DFT results

Calculations on C$_{22}$H$_{32}$Na$_{2}$O$_{16}$ in P$\bar{1}$ with HSE yield a computed band gap of 4.26 eV.
Calculations on Na$_{3}$HoTm$_{2}$S$_{6}$ (sodium holmium thulium sulfide) in C2/m with r²SCAN (remark: 4f levels left out) yield a computed smallest valence-to-conduction band separation at the same k-point of 3.11 eV.
Calculations on intermetallic MgAl$_{5}$ in P$\bar{6}$m2 with r²SCAN yield a N_3p(E$_{F}$) of Al in states/(eV·Al atom) of 0.24.
With r²SCAN, we obtain for intermetallic Ba$_{2}$CaCu$_{2}$ in P4/mbm an interband part of Im ε(ω) at a photon energy of 3 eV of 5.6 and an interband part of Im ε(ω) at a photon energy of 5 eV of 2.5.
With r2SCAN+rVV10, we obtain for BaAg$_{2}$GeSe$_{4}$ in I222 a ratio of bulk modulus to shear modulus of 2.53, a longitudinal speed of sound of 3.27 km s⁻¹, a transverse elastic wave velocity v$_{t}$ of 1.66 km s⁻¹, a mean sound velocity v$_{m}$ of 1.87 km s⁻¹, a Debye temperature of 187 K and a minimum lattice thermal conductivity of 0.41 W/m-K.
Calculations on intermetallic LaIrAl$_{4}$ in Cmcm with r²SCAN yield a CIELAB lightness L* of 79, a colour parameter a* of 1, a b* of 3 and a CIELAB chroma C* of 3.
Calculations on intermetallic MnPt$_{3}$ in I4/mmm with r²SCAN yield a shortest Mn–Pt bond length of 2.76 angstrom and a Pt–Pt nearest-neighbor distance of 2.76 angstrom.
Calculations on PtSi64 in R-3m with r²SCAN yield a formation energy per atom of 0.02 eV per atom.
Calculations on ordered Hg$_{0.25}$Cd$_{0.75}$Se in Pmn2$_{1}$ with r2SCAN+rVV10 shifted to the HSE06 gap yield a computed absorption onset relative to the band gap of 0.04 eV, a threshold energy for direct absorption of 10 per micrometer of 2.63 eV, a direct absorption coefficient at 589 nm of 7.3 per μm and an ideal solar conversion efficiency of a 0.5 micron thick PV cell without phonon-assisted absorption of 31.7 %.
With r2SCAN+rVV10, we obtain for Mg$_{2}$ScCl$_{6}$ (magnesium scandium chloride) in P$\bar{1}$ a mean atomic volume of 22.6 Å^3/atom.
With r²SCAN, we obtain for intermetallic Ba$_{5}$Pb$_{3}$ in I4/mcm (remark: metallic, and in good metals electrons carry most of the heat) a ratio of bulk modulus to shear modulus of 1.55, a longitudinal speed of sound of 2.56 km s⁻¹, a transverse elastic wave velocity v$_{t}$ of 1.51 km s⁻¹, a mean sound velocity v$_{m}$ of 1.67 km s⁻¹, a Debye temperature of 139 K and a minimum lattice thermal conductivity of 0.24 W/m-K.
With r²SCAN, we obtain for SrLaCuSi$_{3}$ (strontium lanthanum copper silicide) in Fmmm an elastic constant C$_{11}$ of 181 GPa, an elastic constant C$_{12}$ of 37.7 GPa, an elastic constant C$_{13}$ of 40.9 GPa, an elastic constant C$_{22}$ of 128 GPa, an elastic constant C$_{23}$ of 36.5 GPa and an elastic constant C$_{33}$ of 187 GPa.
Calculations on intermetallic La$_{3}$Mg$_{7}$Zn$_{4}$ in C2/m with r²SCAN yield a formation energy per atom of -0.21 eV per atom.
With r²SCAN, we obtain for Ni$_{6}$Cu$_{5}$As (nickel copper arsenide) in Immm a reflectance at 450 nm of 53 %, a reflectance at 550 nm of 60 %, a reflectance at 633 nm of 63 % and a reflectance at 650 nm of 63 %.
Calculations on Rb$_{3}$La$_{3}$PuO$_{8}$ (rubidium lanthanum plutonium oxide) in R$\bar{3}$m with r2SCAN+U yield an energy separation between the spin-up and spin-down valence band maxima of 1.22 eV and a spin splitting between the conduction band edges of 1.05 eV.
Calculations on NbSiO$_{4}$ in I4$_{1}$/amd with r²SCAN yield an in-plane (ab) electron effective mass of 4.4 mₑ and a m$_{e}$*[001] of 1.8 mₑ.
With r2SCAN+U shifted to the HSE06 gap, we obtain for Cs2Mn(SO4)2·6H2O in P21/c a threshold energy for direct absorption of 1 per micrometer of 7.30 eV, a computed absorption onset relative to the band gap of 1.88 eV, a threshold energy for direct absorption of 10 per micrometer of 8.73 eV, a direct absorption coefficient at 589 nm of 0.00 per μm and an ideal solar conversion efficiency of a 0.5 micron thick PV cell without phonon-assisted absorption of 0.0 %.
With r2SCAN+rVV10, we obtain for SrLaCu2 in R3m a modulus of rigidity (G) of 9.9 GPa, a Young's modulus E of 26.7 GPa, a Poisson coefficient of 0.35, a density ρ of 5.06 g/cm³, a bulk modulus of 28.8 GPa and a universal anisotropy index A^U of 1.2.
With r²SCAN, we obtain for Dy6Mn23 in Fm-3m (remark: 4f moments left out) a d ln μ/d ln V of the magnetic moment μ of 0.61 and a bulk modulus of 68.1 GPa.
With r²SCAN, we obtain for intermetallic TiTa$_{2}$Au in P4mm an interband part of Im ε(ω) at a photon energy of 3 eV of 14 and an interband part of Im ε(ω) at a photon energy of 5 eV of 9.4.
With r²SCAN, we obtain for TiMnIrGe in F-43m a formation energy per atom of -0.50 eV per atom.
Calculations on Na$_{2}$C$_{2}$ (sodium carbide) in Immm with r2SCAN shifted to the HSE06 gap yield a n (E ∥ a, λ = 589 nm) of 1.56, a real part of the refractive index for E ∥ b at 589 nm of 1.82 and a n (E ∥ c, λ = 589 nm) of 1.58.
With r2SCAN+rVV10, we obtain for SrSb2 in Cmm2 a N_4d(E$_{F}$) of Sr in states/(eV·Sr atom) of 0.16, a N_5s(E$_{F}$) of Sb in states/(eV·Sb atom) of 0.013 and a N_5p(E$_{F}$) of Sb in states/(eV·Sb atom) of 0.21.
With r²SCAN, we obtain for NdAlO$_{3}$ (neodymium aluminum oxide) in R$\bar{3}$c a bulk modulus K of 207 GPa.
Calculations on Ta$_{2}$FeSi$_{2}$ (tantalum iron silicide) in C2/m with r²SCAN yield an elastic constant C$_{44}$ of 151 GPa, an elastic constant C$_{55}$ of 133 GPa, an elastic constant C$_{66}$ of 147 GPa, an elastic constant C$_{15}$ of 7.0 GPa, an elastic constant C$_{25}$ of 1.7 GPa and an elastic constant C$_{35}$ of 17.5 GPa.
Calculations on intermetallic ScPd$_{2}$Zn$_{2}$ in R$\bar{3}$m with r²SCAN (remark: elastically unstable) yield a density ρ of 8.31 g/cm³.
Calculations on PbY2CdO6 in R3 with HSE yield a computed band gap of 2.82 eV.
With r2SCAN shifted to the HSE06 gap, we obtain for CaO$_{2}$ (calcium oxide) in C2/c a threshold energy for direct absorption of 1 per micrometer of 5.53 eV, a computed absorption onset relative to the band gap of 0.23 eV, a threshold energy for direct absorption of 10 per micrometer of 5.84 eV, a direct absorption coefficient at 589 nm of 0.00 per μm and an ideal solar conversion efficiency of a 0.5 micron thick PV cell without phonon-assisted absorption of 0.0 %.
Calculations on CoNi2Rh in I-4m2 with r²SCAN yield a reflectance at 450 nm of 68 %, a reflectance at 550 nm of 68 %, a reflectance at 633 nm of 69 % and a reflectance at 650 nm of 69 %.
Calculations on Li2TlHgF8 in I-4m2 with r²SCAN yield an E(VB) − E(VB−1) in the spin channel of the valence-band maximum of 0.14 eV.
With r²SCAN, we obtain for Ag$_{2}$PO$_{3}$F in C2/c an electron density-of-states effective mass of 0.48 mₑ, a CB effective density of states at room temperature of 8.4e+18 per cm³, a gap to the next-higher conduction band of 0.51 eV, a hole eff. mass of 8.0 mₑ, a density of states effective mass of holes of 13 mₑ and an effective valence band density of states (300 K) of 1.1e+21 per cm³.
With r2SCAN shifted to the HSE06 gap, we obtain for RbGd(SO$_{4}$)$_{2}$ in P2/c a threshold energy for direct absorption of 1 per micrometer of 7.59 eV, a computed absorption onset relative to the band gap of 0.03 eV, a threshold energy for direct absorption of 10 per micrometer of 9.35 eV, a direct absorption coefficient at 589 nm of 0.00 per μm and an ideal solar conversion efficiency of a 0.5 micron thick PV cell without phonon-assisted absorption of 0.0 %.